Calculated properties

Within r2SCAN, rock-salt ruthenium monohydride is found to have a CIE L* of 89, a color coordinate a* of -3, a CIELAB b* of 3 and a C* of 4.
tetragonal BaZnSe2 (barium zinc selenide) (P42/m, #84) was studied in r2SCAN+rVV10, where its CBM effective mass equals 0.34 m_e.
monoclinic Zr3CSe3 (P21/m, #11) was studied in r2SCAN, where its volume-specific absorption cross-section σ_abs/V of a small sphere in H₂O (400–700 nm) equals 15 μm²/μm³ and its volume-specific absorption cross-section σ_abs/V of a small sphere in H₂O (700–1350 nm) equals 5.9 μm²/μm³.
Within r2SCAN, orthorhombic Nb-Pt compound Nb5Pt3 (Cmmm, #65) is found to have a Fermi-level DOS projected onto Nb 4d orbitals (per eV per Nb atom) of 0.76 and a Fermi-level DOS projected onto Pt 5d orbitals (per eV per Pt atom) of 0.34.
Within r2SCAN, YbRu4B4 (I41/acd) is found to have a Fermi-level DOS projected onto Yb 5d orbitals (per eV per Yb atom) of 0.44, a Fermi-level DOS projected onto Yb 4f orbitals (per eV per Yb atom) of 1.69, a Fermi-level DOS projected onto Ru 4d orbitals (per eV per Ru atom) of 1.14 and a Fermi-level DOS projected onto B 2p orbitals (per eV per B atom) of 0.18.
trigonal LiMnVF6 (lithium manganese vanadium fluoride) (P321, #150) was studied in r2SCAN+U, where its modulus of rigidity (G) equals 36.3 GPa, its elastic modulus equals 95.2 GPa, its negative ratio of transverse to axial strain equals 0.31, its ρ equals 3.70 g/cm^3, its K equals 84.3 GPa and its universal anisotropy index (5G_V/GR + KV/KR − 6) equals 0.50. Experiment gives it a density of 3.705 g/cm³ (trigonal, LiMnGaF6 type, X-ray density).
Within r2SCAN, monoclinic sodium beryllium borate fluoride (C2, #5) is found to have a first-order pressure coefficient of the electronic gap of 168 meV/GPa, a calculated bandgap volume deformation potential αV of -5.13 eV, a calculated rate of change of the minimum vertical gap with the natural logarithm of volume of -5.13 eV and a K of 30.5 GPa.
orthorhombic Y-Ag-In compound Y5Ag2In4 (Pbam, #55) was studied in r2SCAN, where its Fermi-level DOS projected onto Y 4d orbitals (per eV per Y atom) equals 0.92, its Fermi-level DOS projected onto Ag 4d orbitals (per eV per Ag atom) equals 0.066, its Fermi-level DOS projected onto In 5s orbitals (per eV per In atom) equals 0.028 and its Fermi-level DOS projected onto In 5p orbitals (per eV per In atom) equals 0.32.
Within r2SCAN, Sc9Sn3N2 (P-3m1) is found to have a density of states at the Fermi level of 0.64 per eV per atom.
Within r2SCAN, hexagonal In2SiF6 (P63mc, #186) is found to have a Si–F nearest-neighbor distance of 1.70 Å and an In–F nearest-neighbor distance of 2.80 Å.
TlWBr3Cl3 (Cm) was studied in HSE06, where its calculated bandgap equals 0.97 eV.
Within r2SCAN + SOC, Rb2Mg3GeAs4 (C222) is found to have a r2SCAN gap with SOC of 0.88 eV.